Computed values

PBEsol on r²SCAN+rVV10 geometries gives a superlattice of alternating (111) layers of rock-salt MgO and ZnO (period of 3 + 1 cation planes, relaxed to zero stress, R-3m, pseudocubic frame with a ≤ b ≤ c) (remark: not checked against measurements) an average Born effective charge of Mg along the a axis of 2.03 e, a mean Born effective charge Z*bb of Mg of 2.03 e, an average Born effective charge of Mg along the c axis of 2.03 e, an average Born effective charge of Zn along the a axis of 2.14 e, a mean Born effective charge Z*bb of Zn of 2.14 e and an average Born effective charge of Zn along the c axis of 2.14 e.